DFT results

## a-SiO2 (4.1 OH/nm²), reaction O-H* + TiBr4 → O-TiBr3* + HBr, lateral cell area: 1.45 nm²
rev-vdW-DF2//r2SCAN+rVV10 results
remark: r2SCAN+rVV10 missed its lab check on barriers; a higher saddle may lie on the way; a lower path may exist; one patch of a glass that a learned potential made; the adsorbed and transition states count from slightly different forms of the surface; the slab has a lower form
activation barrier (from the adsorbed state): 0.49 eV